{"compound": "rhombohedral Nb3Mo4", "space_group": "R3m", "method": "r2SCAN", "300 K lattice-scattering resistivity in the basal plane [micro-ohm cm]": 6.010, "e-ph resistivity at 300 K (I ∥ c) [micro-ohm cm]": 6.762, "λe-ph": 0.276, "electron mean free path λ (300 K) [nm]": 14.84}
{"compound": "tetragonal BaMgGa", "space_group": "P4/nmm", "method": "r2SCAN", "300 K lattice-scattering resistivity in the basal plane [micro-ohm cm]": 35.42, "e-ph resistivity at 300 K (I ∥ c) [micro-ohm cm]": 550.1, "λe-ph": 0.444, "electron mean free path λ (300 K) [nm]": 4.570}
{"compound": "hexagonal ZrNiCuAl", "space_group": "P6_3mc", "method": "r2SCAN", "300 K lattice-scattering resistivity in the basal plane [micro-ohm cm]": 36.50, "e-ph resistivity at 300 K (I ∥ c) [micro-ohm cm]": 90.54, "λe-ph": 0.409, "electron mean free path λ (300 K) [nm]": 4.336}
{"compound": "LaRu2Al2B", "space_group": "P4/mmm", "method": "PBEsol", "300 K lattice-scattering resistivity in the basal plane [micro-ohm cm]": 32.05, "e-ph resistivity at 300 K (I ∥ c) [micro-ohm cm]": 18.67, "λe-ph": 0.209, "electron mean free path λ (300 K) [nm]": 9.754}
{"compound": "tetragonal Ba2ZnCu", "space_group": "P4/mmm", "method": "r2SCAN", "300 K lattice-scattering resistivity in the basal plane [micro-ohm cm]": 62.02, "e-ph resistivity at 300 K (I ∥ c) [micro-ohm cm]": 58.76, "λe-ph": 1.149, "electron mean free path λ (300 K) [nm]": 2.176}
{"compound": "WZrGe2", "space_group": "P-6m2", "system": "on the lattice of WTiGe2", "method": "PBEsol", "300 K lattice-scattering resistivity in the basal plane [micro-ohm cm]": 13.98, "e-ph resistivity at 300 K (I ∥ c) [micro-ohm cm]": 30.95, "λe-ph": 0.367, "electron mean free path λ (300 K) [nm]": 8.594}
{"compound": "Ti2AlN", "space_group": "R3m", "method": "PBEsol", "300 K lattice-scattering resistivity in the basal plane [micro-ohm cm]": 14.62, "e-ph resistivity at 300 K (I ∥ c) [micro-ohm cm]": 33.55, "λe-ph": 0.258, "electron mean free path λ (300 K) [nm]": 8.356, "experiment": "Ti2AlN (MAX phase, P63/mmc): resistivity 25 μΩ cm (300 K, residual resistivity ratio 8.5); Ti2AlN (P63/mmc): resistivity 25 μΩ cm (ceramic)"}
{"compound": "NiRhAl2", "space_group": "P3m1", "method": "r2SCAN", "remark": "doubtful", "300 K lattice-scattering resistivity in the basal plane [micro-ohm cm]": 12.03, "λe-ph": 0.340}
{"compound": "YTiRuAg", "space_group": "P4mm", "system": "on the lattice of YScRuAg", "method": "r2SCAN", "300 K lattice-scattering resistivity in the basal plane [micro-ohm cm]": 50.95, "e-ph resistivity at 300 K (I ∥ c) [micro-ohm cm]": 47.31, "λe-ph": 0.531, "electron mean free path λ (300 K) [nm]": 3.165}
{"compound": "tetragonal TaW5Nb2", "space_group": "I4/mmm", "system": "lattice fixed to that of TaW5Mo2", "method": "r2SCAN", "300 K lattice-scattering resistivity in the basal plane [micro-ohm cm]": 3.598, "e-ph resistivity at 300 K (I ∥ c) [micro-ohm cm]": 3.627, "λe-ph": 0.199, "electron mean free path λ (300 K) [nm]": 23.89}
{"compound": "Ta2GaC MAX phase", "method": "PBEsol", "300 K lattice-scattering resistivity in the basal plane [micro-ohm cm]": 13.81, "e-ph resistivity at 300 K (I ∥ c) [micro-ohm cm]": 42.66, "λe-ph": 0.387, "electron mean free path λ (300 K) [nm]": 7.714}
{"compound": "hexagonal Au3Pd2In", "space_group": "P-6m2", "system": "lattice fixed to that of Au3Ag2In", "method": "PBEsol", "300 K lattice-scattering resistivity in the basal plane [micro-ohm cm]": 7.689, "e-ph resistivity at 300 K (I ∥ c) [micro-ohm cm]": 10.23, "λe-ph": 0.289, "electron mean free path λ (300 K) [nm]": 14.51}
{"compound": "trigonal Y3HfAl8", "space_group": "P3m1", "system": "lattice fixed to that of Sc3HfAl8", "method": "PBEsol", "300 K lattice-scattering resistivity in the basal plane [micro-ohm cm]": 28.42, "e-ph resistivity at 300 K (I ∥ c) [micro-ohm cm]": 39.40, "λe-ph": 0.300, "electron mean free path λ (300 K) [nm]": 7.323}
{"compound": "Pt2CdCu", "space_group": "P4/mmm", "method": "r2SCAN", "300 K lattice-scattering resistivity in the basal plane [micro-ohm cm]": 3.995, "e-ph resistivity at 300 K (I ∥ c) [micro-ohm cm]": 4.398, "λe-ph": 0.176, "electron mean free path λ (300 K) [nm]": 26.04}
{"compound": "trigonal SrLa2Se3", "space_group": "P-3m1", "method": "r2SCAN", "300 K lattice-scattering resistivity in the basal plane [micro-ohm cm]": 40.80, "e-ph resistivity at 300 K (I ∥ c) [micro-ohm cm]": 180.8, "λe-ph": 0.324, "electron mean free path λ (300 K) [nm]": 5.848}
{"compound": "fcc Ir", "space_group": "Fm-3m", "system": "-1.5% uniaxial strain along [111]", "method": "r2SCAN", "300 K lattice-scattering resistivity in the basal plane [micro-ohm cm]": 4.529, "e-ph resistivity at 300 K (I ∥ c) [micro-ohm cm]": 4.567, "λe-ph": 0.422, "electron mean free path λ (300 K) [nm]": 8.783, "experiment": "unstrained Ir (Fm-3m): resistivity 5.3 μΩ cm (298 K, near room temperature), electron–phonon coupling constant 0.33 (by McMillan's formula, from Tc and Debye temperature, assuming mu* = 0.13)"}
{"compound": "tetragonal TiAu2Zn", "space_group": "I4/mmm", "system": "lattice fixed to that of TiPd2Zn", "method": "r2SCAN", "300 K lattice-scattering resistivity in the basal plane [micro-ohm cm]": 24.38, "e-ph resistivity at 300 K (I ∥ c) [micro-ohm cm]": 30.83, "λe-ph": 0.364, "electron mean free path λ (300 K) [nm]": 5.567}
{"compound": "Sc3CoAl3Ge2", "space_group": "P-62m", "method": "r2SCAN", "300 K lattice-scattering resistivity in the basal plane [micro-ohm cm]": 34.18, "e-ph resistivity at 300 K (I ∥ c) [micro-ohm cm]": 30.58, "λe-ph": 0.229, "electron mean free path λ (300 K) [nm]": 8.914}
{"compound": "hexagonal Ni2GaSb", "space_group": "P-6m2", "method": "r2SCAN", "300 K lattice-scattering resistivity in the basal plane [micro-ohm cm]": 7.053, "e-ph resistivity at 300 K (I ∥ c) [micro-ohm cm]": 17.83, "λe-ph": 0.345, "electron mean free path λ (300 K) [nm]": 10.22}
{"compound": "hexagonal La3CuAl3Ge2", "space_group": "P-62m", "method": "r2SCAN", "300 K lattice-scattering resistivity in the basal plane [micro-ohm cm]": 111.9, "e-ph resistivity at 300 K (I ∥ c) [micro-ohm cm]": 135.3, "λe-ph": 0.828, "electron mean free path λ (300 K) [nm]": 2.495}
{"compound": "tetragonal ZnZr", "space_group": "P4/nmm", "method": "PBEsol", "300 K lattice-scattering resistivity in the basal plane [micro-ohm cm]": 26.12, "e-ph resistivity at 300 K (I ∥ c) [micro-ohm cm]": 53.61, "λe-ph": 0.611, "electron mean free path λ (300 K) [nm]": 4.457}
{"compound": "SrAgGaN", "space_group": "P4/nmm", "system": "on the lattice of SrCuGaN", "method": "r2SCAN", "300 K lattice-scattering resistivity in the basal plane [micro-ohm cm]": 14.95, "e-ph resistivity at 300 K (I ∥ c) [micro-ohm cm]": 107.4, "λe-ph": 0.369, "electron mean free path λ (300 K) [nm]": 13.05}
{"compound": "hexagonal MgCuGa", "space_group": "P-62m", "method": "r2SCAN", "300 K lattice-scattering resistivity in the basal plane [micro-ohm cm]": 15.56, "e-ph resistivity at 300 K (I ∥ c) [micro-ohm cm]": 8.141, "λe-ph": 0.433, "electron mean free path λ (300 K) [nm]": 10.78}
{"compound": "Ti3Ni", "space_group": "P4/mmm", "method": "r2SCAN", "300 K lattice-scattering resistivity in the basal plane [micro-ohm cm]": 54.33, "e-ph resistivity at 300 K (I ∥ c) [micro-ohm cm]": 74.65, "electron mean free path λ (300 K) [nm]": 2.088}